DFT results

PBE0-D3(BJ) predicts that gaseous MgBr has a Mg-Br distance (centre to ligand) of 2.363 Å, an intrinsic atomic orbital charge on the central Mg of 0.85 e and a Bader charge on the central Mg of 0.85 e.